Calculated properties

With r2SCAN+rVV10 shifted to the HSE06 gap, we obtain for Na2AsBr5 in C2 a computed absorption onset relative to the band gap of 0.05 eV, an absorption threshold for vertical transitions at α = 10 μm⁻¹ of 2.62 eV, a direct optical absorption coefficient α at λ = 589 nm of 0.00 per μm and a limiting efficiency of a 0.5-micrometre-thick solar cell based on the direct absorption spectrum of 11.9 %.
Calculations on Bi12FeO20 in I222 with r2SCAN+U shifted to the HSE06 gap yield a computed absorption onset relative to the band gap of 0.14 eV, an absorption threshold for vertical transitions at α = 10 μm⁻¹ of 4.33 eV, a direct optical absorption coefficient α at λ = 589 nm of 0.23 per μm and a limiting efficiency of a 0.5-micrometre-thick solar cell based on the direct absorption spectrum of 16.5 %.